Calculated properties

At the PBEsol+D3(BJ)-ATM level, Cu2ZnBr4 (space group P-42m) (at 3 GPa) shows a lowest zone-center optical phonon frequency (negative if imaginary) of 42.30 cm⁻¹. At the HSE12 level, AuBiTe2 (space group R-3m, rhombohedral) (cell parameters taken from InBiTe2) shows an electronic DOS in a window of about ±0.2 eV centered on the Fermi energy of 0.194 states/eV per atom and an average electron speed at the Fermi level of 4.917 10⁵ m/s.